Calculated properties

Compound	Symmetry	Case	observed	Theory	Remark	Calculated band gap [eV]
AuBr3	P21/c	constrained to the AuCl3 lattice	-	HSE06+D3(BJ)	-	1.10
Rb2CuCrCl6	P-3m1	spins 120° spiral	-	DFT-HSE06	-	2.21
BaCdAsF	P4/nmm	+1.5% uniaxial strain parallel to [001]	-	GW (G₀W₀@HSE06)	-	2.02
SnHg2STe2	P-3m1	-	-	DFT-HSE06	-	0.00
SrCu2O2	I41/amd	-	band gap = 3.3 eV (tetragonal, direct)	DFT-HSE06	-	3.28
PbCd3Se2S2	P1	Cm order with 54% unlike pairs	-	DFT-r2SCAN	-	1.48
CsRbCu2H4	F-43m	-	-	SCAN	-	2.06
SrMgAl3	I-4m2	-	-	DFT-r2SCAN	-	0.00
SrMnWO6	P312	-	-	DFT-PBEsol	-	1.62
LiBiO3	R3c	-	LiBiO3 (Pccn): optical gap = 1.7 eV (diffuse reflectance)	HSE06@PBE	-	1.79
Fe2C	I4/mcm	8 GPa	-	BLYP	-	0.00
Ti4InC2O	P-6m2	-	-	DFT-HSE06	-	0.00
InHfZr2N4	P2/m	-	-	DFT-HSE06	-	0.00
Tl5CuO2Te	P4/mmm	-	-	WC	-	0.00
HfZr2S5Te	P1	P1 order with 44% unlike pairs	-	r²SCAN+D3(BJ)	-	0.96
Cs2ScI5	P4/mmm	-1.5% uniaxial strain parallel to [001]	-	MS-PBEl	-	2.46
C6H4BCl3N2Se	C2/m	1.5 GPa	-	DFT (LDA)	-	1.45
Zn2LaBiO6	R-3	+5.4% shear strain between [11-20] and [1-100]	-	evGW@r²SCAN	-	4.41
HgBe4S2Te3	R3m	-	-	DFT-HSE06	-	0.56
ZrRuFeSn	P-43m	-	-	MS0	-	0.72
Ba4Mg4AlGa3	I4mm	+1.5% strain along the [110] axis, no transverse cell relaxation	-	DFT-HSE06	-	0.00
U4Te3O4	I4/mmm	-	-	DFT-HSE06	doubtful	0.00
H4Hg2N2BrCl	Pmm2	+2.4% biaxial strain in the (001) plane, other dimensions held	-	DFT-r2SCAN	-	2.51
Cs2MnF4	I4/mmm	-	-	DFT-r2SCAN	-	3.49